Simulation summary

DFT-HSE06 run on cinnabar CdTe [P3_121] finished: calculated largest energy gap near the Fermi level = 0.996 eV, calculated gap between the highest occupied and lowest unoccupied levels = 0.996 eV [observed: CdTe (sphalerite, F-43m): band gap 1.5 eV (at Γ)]
DFT-r2SCAN run on La2YSc(11-20) slab [R3m], 3.5 Å thick film finished: mean nearest-neighbour (NN) spacing = 3.328 Å, geometric slab thickness excluding atomic radii = 2.387 Å, separation of the closest pair of atoms = 3.185 Å
DFT-r2SCAN run on Pb7Se4Te3 [Immm], neutral missing Se atom (v_Se) (site 1 of 2), 28-atom supercell finished: calculated gap between the highest occupied and lowest unoccupied levels = 0.066 eV
PET-OMat-S (machine-learned potential) run on TiPtAu(100) slab [P4/nmm], 10.1 Å thick film finished: surface energy γ = 2.0 J/m2
vdW-DF-cx run on CsSnSbBr6(11-20) slab [P312], 3.7 Å thick film (remark: doubtful: it includes the strain energy of another functional's geometry) finished: surface energy γ = 0.2 J/m2
DFT-PBEsol run on Mg2Y3Au3Zn [Cm], neutral Au on the Mg site (Au_Mg), 27-atom supercell (remark: doubtful: it relaxed to a cell whose proportions differ from the given one's by over 8%) finished: density of states within about 0.4 eV of the Fermi energy = 0.708 states/eV per atom
DFT-r2SCAN run on Pd4Ga3Ge [R3], neutral missing Ge atom (v_Ge), pure-element reservoirs, 32-atom supercell finished: formation energy E_f = 1.0 eV
DFT-HSE06 run on Ga2SiSe(110) slab [I-42d], 6.0 Å thick film finished: EA = 4.6 eV
HSE03 run on Nb3S4 [P-3m1], sheet, 2 layers finished: calculated band gap = 0.0 eV [observed: bulk Nb3S4 (P63/m): band gap 0 eV (a metal, no gap)]
BLYP run on γ-CuI(110) slab, 10.5 Å thick film finished: surface energy γ = 0.1 J/m2
TM run on TaNbMo2C2 [P3m1], Ta-site Sc (Sc_Ta), sublattice concentration 1/4 finished: density of states within about 0.4 eV of the Fermi energy = 0.391 states/eV per atom
DFT-HSE06 run on wurtzite-derived Zn3WN4, Zn-site Au (Au_Zn) (site 2 of 2), sublattice concentration 1/12 finished: substitutional energy = 4.3 eV